Calculated properties

At the HSE06 level, a neutral Ba vacancy (VBa) in Ba2PdZn3Ga4 intermetallic in P-4m2, no. 115 (30-atom cell) shows an electronic DOS in a window of about ±0.4 eV centered on the Fermi energy of 0.368 states/eV per atom.
According to vdW-DF2, GaBAs2 in I-42d, no. 122 has a calculated largest Eg near the Fermi energy of 1.015 eV and a calculated E_gap (HOMO-LUMO) of 1.015 eV.
At the HSE06 level, Cl substituting for O (3-fold site) in Ni5O8 in R-3m (1 in 16) shows a total spin moment per cell of 9 μB and a maximum site-projected spin moment of 1.771 μB.
At the r2SCAN level, a neutral Pt-on-Ni antisite defect (PtNi) (site 5 of 6) in Pt5Ni6 intermetallic in P1, no. 1 (33-atom cell) shows an electronic DOS in a window of about ±0.4 eV centered on the Fermi energy of 0.912 states/eV per atom, a spin polarization ratio near the Fermi energy of -56.78 %, a total spin moment per cell of 20.42 μB and a maximum site-projected spin moment of 0.987 μB.
According to r2SCAN, Sn6Se4S in C2, no. 5 has a volumetric mass density of 5.922 g cm⁻³, a nearest-neighbor distance averaged over all atoms of 2.790 angstrom, a length of lattice vector a of 7.012 angstrom, a length of lattice vector b of 13.19 angstrom, a c-axis length of 6.996 angstrom and a lattice parameter β (conventional cell) of 113.2 degrees.
At the optB88-vdW level, Ba3Ca3AsP5 in R3, no. 146 (remark: doubtful: it includes the strain energy of another functional's geometry) shows a formation enthalpy of -1.2 eV atom⁻¹.
At the r2SCAN level, a neutral Mg-on-Au antisite in MgAu2O4 in C2/c (28-atom cell, from the pure elements) shows a defect formation energy of -3.4 eV.
According to PBEsol, the (010) surface of Ca2AgGaN in P21/m (5.4 Å film) has an electronic DOS in a window of about ±0.2 eV centered on the Fermi energy of 0.442 states/eV per atom.
According to r²SCAN+rVV10, the MnSbS2Cl(010) surface in Pnma, no. 62 (3.8 Å film) (remark: not the ground state) has a maximum site-projected spin moment of 4.388 μB.
At the HSE03 level, the TlAsTe2(11-20) surface in R3m, no. 160 (10.4 Å film) shows a CBM depth below vacuum of 3.6 eV.
According to vdW-DF-C09, BaSrNiBiO6 in I-4m2, no. 119 has an electronic DOS in a window of about ±0.4 eV centered on the Fermi energy of 0.679 states/eV per atom.
According to r2SCAN, KTcCl6 (potassium technetium chloride) in R-3m, no. 166 has an electronic DOS in a window of about ±0.4 eV centered on the Fermi energy of 0.900 states/eV per atom.